First-principles data

| compound | system | functional | remark | weakest principal component of the vanadium-51 hyperfine coupling [MHz] | ⁵¹V principal hyperfine parameter A_ii of intermediate magnitude [MHz] | largest-magnitude principal value of the ⁵¹V hyperfine tensor [MHz] | core spin-polarization contribution to A_iso(⁵¹V) [MHz] |
|---|---|---|---|---|---|---|---|
| zinc blende SiC | vanadium substituting for Si, 3C polytype, charge 0, spin 1/2, about D2d symmetry, nucleus: V with 4 C at 1.96 Å, part of the defect and with the most spin | HSE06 | transition-metal guests' couplings missed their lab check; the orbital term is left out, and may be large | 33.0 | 33.0 | -250 | -250 |